Computed values

According to r2SCAN meta-GGA, NaTbP$_{2}$S$_{6}$ (P-1) has a formation enthalpy of -1.09 eV per atom. At the r2SCAN meta-GGA level, MgTa2O6 (Pmn21) shows a formation enthalpy of -3.06 eV per atom. In experiments on NiAl (Pm-3m), the formation enthalpy is -0.60927 eV/atom (298 K, solid alloy from solid Ni and Al). According to r2SCAN meta-GGA, beta-NiAl has a formation enthalpy of -0.68 eV per atom. At the r2SCAN+U level, norbergite-type Fe$_{3}$BO$_{6}$ shows a formation enthalpy of -1.95 eV per atom. At the r2SCAN meta-GGA level, Ba$_{3}$HfSn$_{2}$O$_{9}$ (P-3m1) shows a formation enthalpy of -2.87 eV per atom. According to r2SCAN meta-GGA, Ti$_{4}$GaC$_{3}$ MAX phase has a formation enthalpy of -0.94 eV per atom. According to r2SCAN+rVV10, quadruple perovskite Cs$_{4}$Bi$_{2}$CdCl$_{12}$ has a formation enthalpy of -1.82 eV per atom. According to r2SCAN meta-GGA, Al$_{2}$CS (P-4m2) has a formation enthalpy of -0.67 eV per atom. At the r2SCAN meta-GGA level, double perovskite Ba$_{2}$ScNbO$_{6}$ shows a formation enthalpy of -3.42 eV per atom. At the r2SCAN meta-GGA level, Na$_{2}$CaP$_{4}$O$_{12}$ (P4/nbm) shows a formation enthalpy of -2.57 eV per atom. At the r2SCAN meta-GGA level, Hf$_{2}$Se (P6$_{3}$/mmc) shows a formation enthalpy of -0.93 eV per atom. At the r2SCAN+U level, Ba$_{4}$NdMn$_{3}$O$_{12}$ (R-3m) shows a formation enthalpy of -2.65 eV per atom. According to r2SCAN meta-GGA, Ba$_{2}$SrSc$_{2}$O$_{6}$ (I4/mmm) has a formation enthalpy of -3.36 eV per atom. At the r2SCAN+rVV10 level, Y2MgTe4 (Fd-3m) shows a formation enthalpy of -1.49 eV per atom. According to r2SCAN meta-GGA, layered perovskite Sr$_{2}$IrO$_{4}$ has a formation enthalpy of -2.19 eV per atom. According to r2SCAN+rVV10, Ag$_{2}$CdSnTe$_{2}$Se$_{2}$ (Fmm2) has a formation enthalpy of -0.29 eV per atom. At the r2SCAN meta-GGA level, Mn$_{2}$Fe(CN)$_{6}$ (P-31m) shows a formation enthalpy of 0.01 eV per atom. At the r2SCAN+rVV10 level, Au$_{2}$O(SeO$_{3}$)$_{2}$ (Pba2) shows a formation enthalpy of -0.51 eV per atom. At the r2SCAN meta-GGA level, Mg$_{6}$PdO$_{8}$ (Fm-3m) shows a formation enthalpy of -2.51 eV per atom. At the r2SCAN+rVV10 level, CdZn$_{3}$Se$_{4}$ (Amm2) shows a formation enthalpy of -0.78 eV per atom. At the r2SCAN meta-GGA level, Cd2Ta2O7 (Fd-3m) shows a formation enthalpy of -2.50 eV per atom. At the r2SCAN+rVV10 level, Gd(NO$_{3}$)(OH)$_{2}$ (P2$_{1}$) shows a formation enthalpy of -1.66 eV per atom. At the r2SCAN+U level, CdCrF$_{6}$ (R-3) shows a formation enthalpy of -2.60 eV per atom. According to r2SCAN meta-GGA, BaBiO$_{2}$I (Cmcm) has a formation enthalpy of -2.02 eV per atom.